Q: What does CHGNet 0.3.0 (machine-learned potential) give for L10 iron palladium (at a pressure of 1.5 GPa)?
A: The enthalpy difference with respect to the CsCl-type structure is -8.550 meV atom⁻¹.